| Crystal | Space group | Theory | Theoretical maximum gap around the Fermi energy [eV] | Theoretical occupied-unoccupied gap [eV] |
|---|---|---|---|---|
| monoclinic HfZrTi2O8 | Pm | GGA-PBEsol | 2.792 | 2.792 |